First-principles data

| Formula | Symmetry | System | Functional | Result |
|---|---|---|---|---|
| ZrTi9Ge6 | Amm2 | at 9 GPa | r²SCAN | density of states within about 0.4 eV of the Fermi level 0.614 states/eV per atom |
| cubic PtCdPb | P-43m | - | RPBE | density of states within about 0.4 eV of the Fermi level 0.473 states/eV per atom |
| trigonal C5Si7 | P3m1 | at 3 GPa | GGA-PBEsol | density of states within about 0.4 eV of the Fermi level 0.183 states/eV per atom |
| tetragonal CoNiSi4 | I41/amd | -1.6% uniaxial strain along [110] | GGA-PBE | density of states within about 0.4 eV of the Fermi level 0.198 states/eV per atom; energy relative to the unstrained cell 2.256 meV/atom; uniaxial stress, positive in tension -3.288 GPa |